DFT results

Crystal & System & Method & Remark & Arrhenius activation energy referenced to the adsorbed state at 250 °C [eV] & log k (base 10, k in s⁻¹) for the surface reaction from the adsorbed state at 250 °C \\
\hline
amorphous SiO2 with 4.1 OH per nm² & reaction O-H* + SiCl4 → O-SiCl3* + HCl, 1.45 nm² cell, gas at 10 Pa & transition-state theory on rev-vdW-DF2//r²SCAN+rVV10 & this method missed its lab check on sticking probabilities; one patch of a glass that a learned potential made; the adsorbed and transition states count from slightly different forms of the surface; the slab has a lower form & 1.07 & 0.9 \\